Calculated properties

Within r2SCAN + Boltzmann transport, Ti2PbC MAX phase (remark: this method missed its lab check) is found to have a ρa(673 K), phonon-limited of 37.2 uOhm cm, a ρph along the c axis at 673 K of 140 uOhm cm and a direction-averaged phonon-limited resistivity at 673 K of 49.2 uOhm cm. Within r2SCAN + Boltzmann transport, Al4Ca [I4/mmm] (remark: this method missed its lab check) is found to have a ρa(673 K), phonon-limited of 43.0 uOhm cm, a ρph along the c axis at 673 K of 108 uOhm cm and a direction-averaged phonon-limited resistivity at 673 K of 53.8 uOhm cm.